We ran r2SCAN + spin-orbit coupling on PtAgAsS2 (No. 36) (remark: The undoped crystal's own electrons and holes change the coefficient by 10 μV/K or more up to 10¹⁸ per cm³ at 300 K, up to 10¹⁹ at 600 K and up to 10²⁰ at 900 K, and the second set's often at heavier doping and lower temperature too. Those values, of which some even have their sign reversed, hang on the gap, and on giving electrons and holes the same relaxation time. r2SCAN usually makes a gap too narrow. HSE06 gives these bands a gap of 0.69 eV) and found that its thermopower of the undoped material at 900 K assuming DOS-proportional scattering is -4 μV/K. When Y3PtIn3Ge2 (P-62m) is calculated with DFT (r2SCAN), the V_zz(Pt) is -0.79 ×10²¹ V/m² and the η_Q(Pt) is 0.00. We ran DD-RSH-CAM on a Li_i center in PtS2 (No. 166) (remark: further charges may be stable) and found that its trap level E_t − E_v (+1/0) is 1.92 eV and its trap depth E_c − E_t (+1/0) is 0.23 eV. We ran r2SCAN + spin-orbit coupling on CuPd5Fe2 (No. 139) and found that its orbital contribution to the Fe magnetic moment with spins oriented along the c axis is 0.057 μB and its orbital magnetic moment of iron with spins along the a axis is 0.056 μB. When the 193Ir Mössbauer spectrum of IrAg2NaBr8 (No. 2) is calculated with r2SCAN+rVV10, the iridium quadrupole splitting Δ is -1.62 mm/s, the V_zz(Ir) is -10.4 ×10²¹ V/m² and the η_Q(Ir) is 0.31. When K2Hg2NiBr8 (C2/m) is calculated with r2SCAN+U+rVV10, the E_form is -0.99 eV per atom. When a Pd3Te2 (010)/RuS2 (100) stack is calculated with r2SCAN+rVV10, the interface dipole potential is 0.18 eV. We ran hybrid DFT (HSE06) on Al on Ge's site in TlAlGeS3 (P21/m) (remark: further charges may be stable) and found that its trap level E_t − E_v (+1/-1) is 0.52 eV and its trap depth E_c − E_t (+1/-1) is 0.59 eV. When InIrCu2 (No. 123) is calculated with DFT (r2SCAN), the V_zz(Ir) is -11.9 ×10²¹ V/m² and the η_Q(Ir) is 0.00. When W on Zr's site in ZrO2 (Pca21) is calculated with r2SCAN with HSE06 band edges (remark: further charges may be stable), the trap level E_t − E_v (+2/+1) is 3.24 eV, the trap depth E_c − E_t (+2/+1) is 2.25 eV, the trap level E_t − E_v (+1/0) is 3.53 eV, the trap depth E_c − E_t (+1/0) is 1.97 eV, the trap level E_t − E_v (0/-1) is 4.71 eV and the trap depth E_c − E_t (0/-1) is 0.79 eV. When SrFeF5 (C2/c) is calculated with r2SCAN + spin-orbit coupling, the Fe orbital moment for magnetization along the b axis is 0.012 μB and the Fe orbital moment for magnetization along [1 0 0.27] is 0.010 μB. When Nb3RuS6 (No. 182) is calculated with DFT (r2SCAN), the average on-site plus induced spin moment μ_s per Ru is 0.40 μB. We ran r2SCAN+rVV10 on TiSi2 (111) (C49 structure) covered by Au (001) and found that its wetting angle θ is 42 degrees. When WTaCoO6 (No. 102) is calculated with DFT (r2SCAN), the Neel temperature is 94 K, the T_MF is 201 K, the magnon bandwidth is 126 meV, the maximum magnon velocity is 10 km s⁻¹ and the lowest magnon velocity is 4.8 km s⁻¹. We ran DFT (r2SCAN) on SiO2 (P21/c) (at 300 K) and found that its ω at 50% κ_ph accumulation (100 nm grains) is 120 cm⁻¹ and its ω at 90% κ_ph accumulation (100 nm grains) is 469 cm⁻¹. We ran r2SCAN+rVV10 shifted to the HSE06 gap on K3SnTe3 (P21/c) and found that its direct optical absorption coefficient α at λ = 589 nm is 4.7 per μm. We ran HSE06 + spin-orbit coupling on p-type conduction in InHgPSe (No. 160) and found that its peak thermoelectric power factor per relaxation time at 300 K is 6.9 ×10¹⁰ W/(m K² s), its peak thermoelectric power factor per relaxation time at 600 K is 25 ×10¹⁰ W/(m K² s) and its peak thermoelectric power factor per relaxation time at 900 K is 48 ×10¹⁰ W/(m K² s). We ran r2SCAN+rVV10 on MnBiBa2S5 (No. 36) and found that its vibrational free energy at 200 K is 1 meV atom⁻¹. We ran r2SCAN + spin-orbit coupling on electron transport in Sb2S3 (No. 2) and found that its Seebeck coefficient α for a doping density of 1e+21/cm³ at 300 K is -36 μV/K. We ran r2SCAN + spin-orbit coupling on SnZnCo2 (No. 225) and found that its magnetic anisotropy constant K is -0.17 MJ/m³ and its E_MAE is -0.029 meV per magnetic atom. When P-6m2 WN(10-12) on Pnma ZrPtGe(100) is calculated with r2SCAN+rVV10 (remark: the work of separation and contact potential missed their lab checks), the work of separation (WoS) is 3.86 J m⁻² and the work function difference (film minus the substrate) is 1.04 eV. We ran hybrid DFT (HSE06) on a B_C center in CaB2C2 (No. 140) and found that its trap level E_t − E_v (+1/0) is 0.04 eV, its trap depth E_c − E_t (+1/0) is 0.95 eV, its trap level E_t − E_v (0/-1) is 0.65 eV and its trap depth E_c − E_t (0/-1) is 0.35 eV. We ran DFT (r2SCAN) on monoclinic Li2CO3 (absolute temperature 300 K) and found that its frequency at 50% cumulative lattice thermal conductivity is 88 cm⁻¹ and its frequency at 90% cumulative lattice thermal conductivity is 192 cm⁻¹. When CeLi2P2 (No. 164) is calculated with HSE06 + spin-orbit coupling (remark: The electrons are so heavy that they may hop rather than move in bands, which the calculation assumes), the σ_aa/τ at zero doping and T = 900 K is 0.0069 ×10¹⁸ per Ω m s and the intrinsic σ/τ along c at 900 K is 0.0048 ×10¹⁸ per Ω m s. We ran HSE06 + spin-orbit coupling on p-type conduction in TeO3 (No. 12) and found that its peak thermoelectric power factor per relaxation time at 300 K is 21 ×10¹⁰ W/(m K² s), its peak thermoelectric power factor per relaxation time at 600 K is 32 ×10¹⁰ W/(m K² s) and its peak thermoelectric power factor per relaxation time at 900 K is 34 ×10¹⁰ W/(m K² s). We ran r2SCAN+rVV10 shifted to the HSE06 gap on C22H18Br4O4 (No. 12) and found that its direct optical absorption coefficient α at λ = 589 nm is 9.1 per μm and its photovoltaic efficiency limit of a 0.5 μm film from direct optical transitions is 21.0 %. When a Ni_Ta center in double perovskite TaInSr2O6 (in the growth regime where the defect forms most readily) is calculated with r2SCAN with HSE06 band edges (remark: further charges may be stable), the energy of defect formation with the Fermi level at the gap centre is 0.39 eV. When Ba2SnSbP (P21/m) is calculated with HSE06 + spin-orbit coupling, the thermopower S at 300 K (undoped, direction of second-highest electrical conductivity) is -64 μV/K. When Sb on Ge's site in pseudowollastonite-type BaGeO3 (C2/c) (site 8f at 0.12 0.46 0.25, in the growth that favours it most) is calculated with r2SCAN with HSE06 band edges, the energy of defect formation with the Fermi level at the gap centre is 1.16 eV. We ran BEEF-vdW on body-centered cubic Na and found that its bulk modulus K is 8 GPa. Experiment gives it a bulk modulus of 6.8 GPa (isothermal). We ran DD-RSH-CAM on a Si_Al center in TiAl2MgO6 (No. 146) (crystallographic site 3a located at 0, 0, 0.21) (remark: further charges may be stable) and found that its trap depth E_c − E_t (+1/0) is 1.64 eV. When the 197Au Mössbauer spectrum of ZnAu2Y3 (No. 123) is calculated with DFT (r2SCAN), the gold quadrupole splitting Δ is -0.38 mm/s, the V_zz(Au) is -3.62 ×10²¹ V/m² and the η_Q(Au) is 0.00.